First-principles data

| formula | symmetry | system | theory | remark | result |
|---|---|---|---|---|---|
| BaSrTi2O6 (barium strontium titanium oxide) | P4mm | substitutional N impurity at the O site (N(O)) (site 4 of 4), doped with 4.17% nitrogen | r²SCAN | - | lattice constant a 3.957 Å; lattice parameter c 7.971 Å; average distance from the dopant site to its 2 nearest neighbors 1.943 Å; relative variation of the volume per atom 0.296 % |
| stishovite (SiO2) | P42/mnm | (110) surface, 8.9 Å film | r²SCAN | - | mean nearest-neighbour distance 1.729 Å; height difference between the highest and lowest nuclei in the film 8.236 Å; min. internuclear distance 1.667 Å |
| TaNbC2 | R-3m | W substituting for Nb, 1 in 7 | GGA-PBE | - | substitution energy 1.65 eV |
| C1 Pb1 S1 Si1 | R3m | sheet, 1L | r²SCAN | doubtful | E_vac − E_CBM 3.73 eV |